[r2SCAN+rVV10] P63/mmc MoS2(0001) on Pnma SrCaGe(001): work of separation = 0.773 J/m², shortest distance across = 2.86 Å, interface dipole = 2.09 eV
[r2SCAN+rVV10 with HSE06 band edges] tetragonal ZnSnP2(110)/cubic Si(100), coincidence cell 4: valence offset (film less substrate) = -0.0982 eV, conduction offset (film less substrate) = 0.503 eV
[DFT (r2SCAN)] AgY gate on HfO2 (remark: a learned potential made the glass; this method failed a lab check: effective work function on HfO₂): effective work function = 3.35 eV
[r2SCAN+rVV10] film of monoclinic CuAl(001) on hexagonal WC(10-10): work of separation = 3.61 J/m², shortest distance across = 2.07 Å, contact potential = -1.40 eV
[r2SCAN with HSE06 band edges] ZnTe(110)–Pd2Si interface (remark: this method failed a lab check: a barrier's change between two contacts on one III–V crystal; this method failed a lab check: a barrier's change between two nitrides or other such compounds on Si or Ge): electron barrier = 1.17 eV, hole barrier = 0.792 eV
[r2SCAN+rVV10] film of orthorhombic BaZnF4(110) on orthorhombic Si2N2O(100): shortest distance across = 1.60 Å
[hybrid DFT (HSE06)] Ba6Ga2O10 in No. 87: calculated least direct gap = 4.30 eV
[DFT (r2SCAN)] InP(100)–NbB2 interface: interface energy = 1.15 J/m²